Computed values

Task: estimate the PET-OMat-S (machine-learned potential) result for VTaNbN3 in P3m1.
Answer: cell volume per atom 10.3 Å3/atom

Task: estimate the r2SCAN+rVV10 result for K<sub>2</sub>TaCl<sub>6</sub> in No. 225 (under biaxial strain of +1% in the (110) plane).
Answer: calculated electronic band gap 0.00 eV

Q: What does DFT-LDA give for LaGa2 in P6/mmm (+2% uniaxial strain along [1-100])?
A: The near-Fermi-level density of states (DOS, window half-width ≈ 0.2 eV) is 0.602 states/eV per atom, the average electron speed at the Fermi level is 4.242 10⁵ m/s, the strain energy is 4.198 meV/atom and the σ (uniaxial, tension positive) is 2.919 GPa.

Task: estimate the r2SCAN meta-GGA result for Sr<sub>2</sub>AgHgBi<sub>2</sub> in No. 156.
Answer: cell volume per atom 31.7 Å3/atom

Task: estimate the mBJ result for CdZnTe2 in Pna21 (-3.6% uniaxial strain along [001], other dimensions held).
Answer: average electron effective mass 0.19 m_e

Q: What does DFT-LDA give for Cs2NaAlI6 in P-3m1?
A: The hole effective mass (harmonic mean over directions) is 1.073 m_e.

Task: estimate the HSE06 hybrid DFT result for Rb<sub>3</sub>CoH<sub>6</sub> in No. 225 (under biaxial strain of +2.4% in the (111) plane).
Answer: calculated electronic band gap 4.39 eV

Q: What does MACE-MPA-0 (machine-learned potential) give for CdAl7 in Fm-3m (remark: without LO-TO splitting)?
A: The highest Γ-point phonon frequency is 273 1/cm.

Task: estimate the GGA-PBEsol result for Au<sub>3</sub>Cu in No. 221 (under biaxial strain of +2% in the (110) plane) (remark: doubtful).
Answer: near-Fermi-level density of states (DOS, window half-width ≈ 0.2 eV) 0.328 states/eV per atom and average electron speed at the Fermi level 8.395 10⁵ m/s

Task: estimate the HSE06 hybrid DFT result for AlIn<sub>2</sub>N<sub>2</sub>P in No. 44.
Answer: calculated direct band gap 0.796 eV

Q: What does HSE06+D3 give for In<sub>4</sub>Ga<sub>2</sub>Se<sub>5</sub>S in No. 156 (at 8 GPa)?
A: The cell volume per atom is 23.2 Å3/atom.

Task: estimate the DFT-LDA result for ZrNb<sub>5</sub>C<sub>4</sub> in No. 156.
Answer: cell volume per atom 13.4 Å3/atom

Task: estimate the r2SCAN-L result for MnTeS<sub>2</sub> in No. 166 (under biaxial strain of +2% in the (0001) plane).
Answer: magnetization M 0.53 μ_B/atom

Q: What does GGA-PBEsol give for a nanosheet of SnMgSSe (both in-plane lattice constants changed by +0.75%) (remark: doubtful)?
A: The E<sub>vac</sub> − E<sub>VBM</sub> is 5.72 eV.

Q: What does GGA-PBEsol give for BaTiSn<sub>2</sub>O<sub>6</sub> in No. 99 (lattice parameters set to BaZrSn<sub>2</sub>O<sub>6</sub> values)?
A: The mean NN distance is 2.128 Å and the mean Ti-site bond distance (CN = 6) is 2.069 Å.

Q: What does GGA-PBEsol give for Ca<sub>3</sub>MgO in No. 221 (remark: without LO-TO splitting)?
A: The highest Γ-point phonon frequency is 254 1/cm.